Simulation summary

LiMg2GaS4 [I-42m, no. 121]
functional: r2SCAN+rVV10
energy of formation: -1.41 eV/atom

Sr15ZnSn16O48 [I-42m, no. 121]
functional: HSE06
energy of formation: -2.22 eV/atom

Bi2Ti4O11 [C2/m, no. 12]
functional: r2SCANh
energy of formation: -2.77 eV/atom

Co5Ni [P-62m, no. 189]
functional: r2SCAN
energy of formation: 0.01 eV/atom